{"compound": "t-ZrO2 (101) slab in vacuum (P42/nmc, 5 cation layers)", "system": "indexed on a 3.6 × 3.6 × 5.2 Å cell, with 3 NH3 taken up on each face per 45 Å² cell", "method": "one-shot HSE06 on r2SCAN+rVV10 orbitals and geometries", "remark": "this method missed its lab check; it may have no barrier to the lower form; sensitive to the arrangement of H; only metastable; the k-mesh can miss a band edge", "depth of the bulk valence band maximum below the average of the two surface vacuum levels [eV]": 6.27}
{"compound": "a free-standing (110) film of 8 cation layers cut from monoclinic (P21/c) HfO2", "system": "1×2 cell, bare", "method": "r2SCAN+rVV10", "remark": "the same calculation in HSE06 missed its lab check; the k-mesh can miss a band edge", "depth of the bulk valence band maximum below the average of the two surface vacuum levels [eV]": 6.19}
{"compound": "t-Hf0.5Zr0.5O2 (112) slab in vacuum (P42/nmc, 3 cation layers)", "system": "indexed on a 3.6 × 3.6 × 5.2 Å cell, Hf and Zr in alternate planes, bare, held to its symmetry", "method": "HSE06 on r2SCAN+rVV10 geometries", "remark": "this method missed its lab check; keeps its phase only while its symmetry is held; the k-mesh can miss a band edge", "depth of the bulk valence band maximum below the average of the two surface vacuum levels [eV]": 7.24}